Computed values

## TiPt<sub>2</sub>In (P4/mmm, no. 123), keeping the ScPt<sub>2</sub>In lattice
r2SCAN results
remark: without LO-TO splitting
highest zone-center phonon frequency: 252 cm⁻¹

## Mg<sub>3</sub>Y<sub>6</sub>Cu<sub>2</sub>Ni (Cmmm, no. 65), -0.5% (010) biaxial strain
r2SCAN results
remark: without LO-TO splitting
highest zone-center phonon frequency: 225 cm⁻¹